[RPBE//r2SCAN+rVV10] H-covered Si(100)-(2×1) at 1 ML (one H per dimer atom), reaction Si-H* + Si(nPr)Cl3 → Si-Si(nPr)Cl2* + HCl (ligand exchange on a hydrogen-ended surface), 1.18 nm² supercell (remark: not checked against measurements): E_ads of the unreacted molecule (negative = bound) = 0.24 eV, energy of the separated products relative to the separated reactants = 1.11 eV, E(adsorbed products) − E(separated reactants), before desorption = 1.12 eV, energy needed to release the adsorbed product into the gas phase = -0.02 eV
[rev-vdW-DF2//r2SCAN+rVV10] α-cristobalite SiO2(101) with 4.9 single silanols per nm², etch step (*O)3Si(SH) + HF(g) → (*O)3SiF + H2S(g) (HF replacing SH), 1.63 nm² cell (remark: not checked against measurements): adsorption energy ΔE_ads of the unreacted species (more negative = more strongly bound) = -0.49 eV, ΔE_rxn with reactants and products at infinite separation = -0.62 eV, reaction energy from separated reactants to separated products at the most favorable site found = -0.72 eV, reaction energy ΔEr (free reactants to adsorbed products, desorption excluded) = -0.87 eV, energy required to desorb the volatile reaction product = 0.25 eV